Formula & Symmetry & Theory & Result \\
\hline
tetragonal LaTl2Sn & P4/mmm & r²SCAN & lanthanum electric field gradient (Vzz) 3.54 ×10²¹ V/m²; La-site field-gradient asymmetry parameter 0.00; La quadrupolar coupling magnitude 17.6 MHz; highest nuclear quadrupole resonance frequency of lanthanum 3.78 MHz; thallium electric field gradient (Vzz) 21.0 ×10²¹ V/m²; Tl-site field-gradient asymmetry parameter 0.18 \\
CaB4Se7 & Pmn21 & r²SCAN & calcium electric field gradient (Vzz) -1.29 ×10²¹ V/m²; Ca-site field-gradient asymmetry parameter 0.66; Ca quadrupolar coupling magnitude 1.27 MHz; highest nuclear quadrupole resonance frequency of calcium 0.260 MHz \\
V3Cr2Au & P4/mmm & r²SCAN & chromium electric field gradient (Vzz) 1.62 ×10²¹ V/m²; Cr-site field-gradient asymmetry parameter 0.00; Cr quadrupolar coupling magnitude 5.86 MHz; highest nuclear quadrupole resonance frequency of chromium 2.93 MHz \\
tetragonal TiNbMoZn & P4mm & r²SCAN & zinc electric field gradient (Vzz) -2.87 ×10²¹ V/m²; Zn-site field-gradient asymmetry parameter 0.00; Zn quadrupolar coupling magnitude 8.46 MHz; highest nuclear quadrupole resonance frequency of zinc 2.54 MHz \\
hexagonal V4AlC2Sb & P-6m2 & r²SCAN & antimony electric field gradient (Vzz) -24.4 ×10²¹ V/m²; Sb-site field-gradient asymmetry parameter 0.03; Sb quadrupolar coupling magnitude 320 MHz; highest nuclear quadrupole resonance frequency of antimony 96.1 MHz \\
tetragonal BaYIn & P4/nmm & r²SCAN & indium electric field gradient (Vzz) 9.00 ×10²¹ V/m²; In-site field-gradient asymmetry parameter 0.00; In quadrupolar coupling magnitude 168 MHz; highest nuclear quadrupole resonance frequency of indium 28.0 MHz \\
orthorhombic Ca4ZnGa3 & Pmm2 & r²SCAN & zinc electric field gradient (Vzz) 7.45 ×10²¹ V/m²; Zn-site field-gradient asymmetry parameter 0.76; Zn quadrupolar coupling magnitude 22.0 MHz; highest nuclear quadrupole resonance frequency of zinc 6.05 MHz \\
rhombohedral Rb2LiAlF6 & R-3m & r²SCAN & lithium electric field gradient (Vzz) 0.046 ×10²¹ V/m²; Li-site field-gradient asymmetry parameter 0.00; Li quadrupolar coupling magnitude 0.045 MHz; highest nuclear quadrupole resonance frequency of lithium 0.022 MHz \\
orthorhombic C14H16O2Pd & C2221 & r²SCAN+rVV10 & oxygen electric field gradient (Vzz) -15.7 ×10²¹ V/m²; O-site field-gradient asymmetry parameter 0.23; O quadrupolar coupling magnitude 9.74 MHz; highest nuclear quadrupole resonance frequency of oxygen 2.89 MHz \\
orthorhombic LaNi4Ir & Cmmm & r²SCAN & lanthanum electric field gradient (Vzz) -7.50 ×10²¹ V/m²; La-site field-gradient asymmetry parameter 0.73; La quadrupolar coupling magnitude 37.4 MHz; highest nuclear quadrupole resonance frequency of lanthanum 7.55 MHz \\
cubic FrLiMoO4 & F-43m & r²SCAN+U & francium electric field gradient (Vzz) 0.00 ×10²¹ V/m²; lithium electric field gradient (Vzz) 0.00 ×10²¹ V/m²; molybdenum electric field gradient (Vzz) 0.00 ×10²¹ V/m²; oxygen electric field gradient (Vzz) 1.24 ×10²¹ V/m²; O-site field-gradient asymmetry parameter 0.00; O quadrupolar coupling magnitude 0.770 MHz \\
Nb5Sb & Cmmm & r²SCAN & antimony electric field gradient (Vzz) 2.61 ×10²¹ V/m²; Sb-site field-gradient asymmetry parameter 0.46; Sb quadrupolar coupling magnitude 34.3 MHz; highest nuclear quadrupole resonance frequency of antimony 9.90 MHz \\